1. Bi1 Ca1 Cu1 [P63/mmc]: r2SCAN+rVV10 calculated electronic band gap 0.00 eV
2. As1 Fe1 P3 [P21]: HSE06 calculated minimum direct band gap 1.75 eV
3. In1 Li1 O4 Zn2 [I-4], (102)-oriented surface: band alignment in G0W0 (on r2SCAN's bands) IP (G0W0, most stable surface) 7.53 eV, electron affinity χ at the G_0W_0 level 4.41 eV
4. epsilon-ZrH2 [I4/mmm], (112) surface: r2SCAN+rVV10 surface energy γ 1.88 J m-2